DFT results

## bare RuAl(110), surface Ru atom (bonded to 6 Al and 4 Ru, and to O and C of the adsorbate; 0.1 Å above the adsorbate-free surface's top heavy atom; one of 2 alike) beside reacted tricarbonyl(2,3-dimethylbutadiene)ruthenium (split into C8H10O2Ru (on Al and Ru) and CO (on Ru)), coverage 1.00 per nm²
r2SCAN ΔSCF on r2SCAN+rVV10 geometries results
remark: its lab check passed, but had no case like this; other products may be lower
Ru 3d5/2 chemical shift referenced to the substrate's own Ru 3d5/2 line: 0.21 eV
Ru 3d5/2 initial-state shift vs. the substrate line: 0.31 eV
final-state (screening) contribution to the Ru 3d5/2 binding energy shift from the substrate line: -0.10 eV